First-principles data

Ga2AlIn3P3As3(10-10) surface (P31m, #157), t_film = 12.3 Å by DFT-PBE => ionization energy 5.0 eV
Sb2Se3, sheet by DFT-PBEsol => ionization energy 5.4 eV